a +2 charged peroxide defect (self-trapped holes) in amorphous indium gallium zinc oxide (In:Ga:Zn = 1:3:6) (within a few Å of an O atom contributing to the VBM, initially fourfold coordinated by Ga (1.87 Å) and Zn (1.94, 1.95, 2.24 Å)) was studied in DD-PBE0 (remark: a learned potential made the glass; not checked against measurements, and a related check on crystals missed; a single hole may be bound too weakly; one site in one model), where its defect correlation energy U_eff equals -0.85 eV.
Within r2SCAN+rVV10, the reaction Si-O + HBr → Si-Br + H-O of one molecule with one Si-O bond in Si2N2O in non-crystalline form (mean of representative bonds, n = 3) (remark: this method missed its lab check on reaction energies; a learned potential made the glass; many such bonds gave no path; at some sites the attacked bond doesn't fully break) is found to have an energy of reaction from the separated gas molecule and glass, negative when energetically favored of 1.97 eV.
The etch step (*O)SiF3 + FNO(g) → *ONO + SiF4(g) (FNO breaking the last Si-O back bond; once the site has reacted with 1 HF) on α-quartz SiO2(0001) with 9.7 F per nm² (1.44 nm² cell) was studied in HSE06-D3(BJ)//r2SCAN+rVV10 with a CCSD(T) cluster correction (remark: not checked against measurements), where its adsorption energy E_ads before reaction (negative = exothermic) equals -0.15 eV, its reaction energy from separated reactants to separated products equals -0.13 eV, its E(adsorbed products) − E(separated reactants) equals -0.31 eV and its energy required to desorb the volatile reaction product equals 0.18 eV.
the reaction cyclo[CHCHCHCHCHCHCHCH]* → CHCHCHCHCHCHCHCH* on Cu(111) was studied in rev-vdW-DF2 (remark: not checked against measurements), where its reaction energy with each species adsorbed separately equals 1.15 eV.
gaseous TiF2(NH3) (name: amminedifluorotitanium) was studied in B2GP-PLYP-D3(BJ)//ωB97X-D3(BJ) (remark: not checked against measurements), where its vertical ionization energy equals 6.67 eV, its adiabatic ionization potential equals 6.43 eV, its vertical first electron affinity equals 0.20 eV, its adiabatic EA equals 0.28 eV and its vertical detachment energy (VDE) of the anion equals 0.30 eV.
the aqueous conversion of [Hf(C4H3O6)(OH)(H2O)3] (capped octahedral, singlet, ligand bound by 1 alcohol O and 2 carboxyl O, protonated at alcohol O) to [Hf(C4H4O6)(OH)2(H2O)2] (pentagonal bipyramidal, singlet, ligand bound by 1 alcohol OH and 2 carboxyl O, protonated at alcohol O and coordinated alcohol O) (balanced by liquid water; ligand, in any protonation state: L-tartrate) was studied in LC-ωPBE-D3(BJ)/SMD//B3LYP-D4 with no outer waters (remark: not checked against measurements), where its standard free energy change ΔG° at 25 °C equals 4.4 kJ mol⁻¹.
Within r2SCAN+rVV10, lithium- and tantalum-codoped wurtzite GaN, with 12.5% and 12.5% of cation sites occupied, respectively (zero stress, one Ga36Li6Ta6N48 special quasirandom structure (SQS)) (remark: this method missed its lab check) is found to have an in-plane optical dielectric constant (perpendicular to c) of 5.98 and an optical dielectric constant along the c-axis of 6.38.
dihafnium silicide (space group I4/mcm) ((001) surface orientation, in-plane transport direction orthogonal to [100], no grain boundaries, purely diffuse surface scattering) was studied in r2SCAN + a Boltzmann size-effect model (remark: not checked against measurements; its bulk resistivity comes from a calculation that missed its lab check), where its electrical resistivity as a 5 nm thin film at 295 K equals 58.7 uOhm cm, its electrical resistivity as a 10 nm thin film at 295 K equals 47.0 uOhm cm and its electrical resistivity as a 20 nm thin film at 295 K equals 40.5 uOhm cm.
tungsten monocarbide (space group P-6m2) (WC-type phase, under pure shear stress on (10-10) along [-12-10]) was studied in r2SCAN, where its length of the most stretched W–C bond at 0% shear strain equals 2.199 Å, its length of the most stretched W–C bond at 1.4% shear strain equals 2.204 Å, its length of the most stretched W–C bond at 3.5% shear strain equals 2.212 Å, its length of the most stretched W–C bond at 7% shear strain equals 2.226 Å, its length of the most stretched W–C bond at 10.5% shear strain equals 2.241 Å and its length of the most stretched W–C bond at 14% shear strain equals 2.255 Å.
Within HSE06 on r2SCAN geometries, an O vacancy (charge +1; the missing O was bonded to 1 In, 1 Ga and 1 Zn; nearest metals Ga at 1.6 Å, Zn at 1.8 Å, In at 2.0 Å, Zn at 3.4 Å and In at 3.4 Å) in amorphous InGaZnO4 (cooled at 3 K/ps) (remark: not checked against measurements; a learned potential made the glass; this form is never the stable one in HSE06) is found to have an rms EPR linewidth ΔB_rms (whole pattern, In, Ga and H hyperfine structure) of 269.1 mT, an overall ESR hyperfine broadening from In, Ga and H nuclei (standard deviation σ, single dominant nucleus excluded) of 30.2 mT and an unpaired-spin participation ratio relative to the cell size (about 170 atoms) of 0.050.
Within ωB97M-V//PBE0-D3(BJ), the gas-phase reaction Te(OiPr)2 + NH3 → Te(NH2)(OiPr) + iPrOH (remark: not checked against measurements) is found to have a 298 K reaction enthalpy of 11.4 kJ mol⁻¹, a G(products) − G(reactants) at 298 K and 1 bar of -1 kJ mol⁻¹, a G(products) − G(reactants) at 500 K and 1 bar of -11 kJ mol⁻¹ and a G(products) − G(reactants) at 700 K and 1 bar of -21 kJ mol⁻¹.
IrO(chd) adsorbed on Ir(211) (chd: 1,3-cyclohexadiene) was studied in rev-vdW-DF2, where its q_ads (Bader) equals -0.38 e, its work function change upon adsorption at one adsorbate per 1.09 nm² equals -0.82 eV and its ω_max of the adsorbate (harmonic) equals 3056 cm⁻¹.